First-principles data

## Tl2MnPt3S6 [P-3m1]
r2SCAN results
average volume per atom: 21.9 Å³ per atom